First-principles data

SevenNet-l3i5 (machine-learned potential) predicts that strontium at the lanthanum position in PdLaSi (P213) (on 1 of 8 sublattice sites) has an energy of substitution of 0.42 eV.

DFT-PBEsol gives arsenic at the cobalt position in L12 Co3Ta (Pm-3m) (on 1 of 24 sublattice sites) an energy of substitution of -0.13 eV.